First-principles data

| Compound | Case | Method | Remark | Result |
|---|---|---|---|---|
| a free-standing (111) film of 2 cation layers cut from monoclinic (P21/c) HfO2 | with 4 H2O taken up on each face per 49 Å² cell | HSE06 on r2SCAN+rVV10 geometries | not checked against measurements; sensitive to the arrangement of H; the k-mesh can miss a band edge | ionisation energy (mean of both faces) 7.21 eV; mean electron affinity of the two faces 1.08 eV; calculated VBM–CBM gap (counting any surface states) 6.1 eV |
| substrate-free ZrO$_2$ film 6 cation layers thick, cut parallel to the (101) plane of the tetragonal P42/nmc crystal | Miller indices referred to a 3.6 × 3.6 × 5.2 Å cell, clean surface | r2SCAN+rVV10 | the same calculation in HSE06 missed its lab check; the k-mesh can miss a band edge | E$_{vac}$ − E$_{VBM}$(bulk) averaged over both surfaces 7.57 eV |
| isolated slab with 6 metal-atom layers built from bulk ferroelectric Pca21 Hf$_{0.5}$Zr$_{0.5}$O$_2$ in the (010) orientation | polarization along the c axis, alternating Hf/Zr layers, coverage of 4 H$_2$O per 27 Å² on each surface | one-shot HSE06 on r2SCAN+rVV10 orbitals and geometries | not checked against measurements; some molecules are loosely bound and turn easily; sensitive to the arrangement of H; the k-mesh can miss a band edge | ionisation energy (mean of both faces) 8.61 eV; mean electron affinity of the two faces 2.72 eV; calculated VBM–CBM gap (counting any surface states) 5.9 eV |
| a free-standing (101) film of 6 cation layers cut from anatase (I41/amd) TiO2 | 2×1 cell, bare | r2SCAN+rVV10 | the same calculation in HSE06 missed its lab check; the k-mesh can miss a band edge | E$_{vac}$ − E$_{VBM}$(bulk) averaged over both surfaces 7.74 eV |
| a free-standing (101) film of 6 cation layers cut from tetragonal (P42/nmc) ZrO2 | indexed on a 3.6 × 3.6 × 5.2 Å cell, bare, doped with 2 Al for Zr and 1 O vacancy per 45 Å² cell, dopants in the second cation layer | r2SCAN+rVV10 | not checked against measurements; the k-mesh can miss a band edge | ionization energy of the surface near the dopants 6.38 eV; ionization potential on the side away from the dopants 7.14 eV; χ (dopant-side surface) 2.78 eV; depth of the conduction band minimum below the vacuum level of the far face 3.55 eV; calculated VBM–CBM gap (counting any surface states) 3.6 eV |
| free-standing GeO$_2$(110) thin film (rutile, P42/mnm, 4 cation layers) | (2×1) surface cell of 36 Å², 1 NH$_3$ adsorbed per side | r2SCAN+rVV10 | not checked against measurements; sensitive to the arrangement of H; the k-mesh can miss a band edge | ionisation energy (mean of both faces) 5.81 eV; mean electron affinity of the two faces 3.25 eV; calculated VBM–CBM gap (counting any surface states) 2.6 eV |
| freestanding (11-20)-oriented film of wurtzite AlN (P63mc, 10 cation layers thick) | adsorbate density 1 HCl/27 Å² on each face | r2SCAN+rVV10 | not checked against measurements; sensitive to the arrangement of H; the k-mesh can miss a band edge | ionisation energy (mean of both faces) 7.07 eV; mean electron affinity of the two faces 3.62 eV; calculated VBM–CBM gap (counting any surface states) 3.5 eV |